First-principles data

| Compound | Case | Theory | Remark | q (stable for all EF in the 1L-WS2 gap) [e] |
|---|---|---|---|---|
| O vacancy near the interface of amorphous HfO2 on one-layer WS2 | d = 3.0 Å from interface 2 into a-HfO2, local coordination 4 × Hf | r²SCAN+rVV10 | one site in one model; shallow levels aren't counted; a nearby site is lower; a lower state of another sort isn't counted; a lower structure may be missing | 2 |